Within r2SCAN with HSE06 band edges, antisite Tb on the W sublattice in Tb3WO6(BO3) (P6_3) is found to have a number of unpaired spins in the +1 charge state (4f electrons not counted) of 0.00, a number of unpaired spins in the 0 charge state (4f electrons not counted) of 1, a number of unpaired spins in the -1 charge state (4f electrons not counted) of 0.00, a number of unpaired spins in the -2 charge state (4f electrons not counted) of 1 and a number of unpaired spins in the -3 charge state (4f electrons not counted) of 0.00.
barium bromosilicate (110) (C2/c) (top layer half a layer of Br, then Br and Ba) was studied in r2SCAN+rVV10, where its surface relaxation Δz of the outer Br atoms (relative to the slab center, outward positive) equals -0.04 angstrom.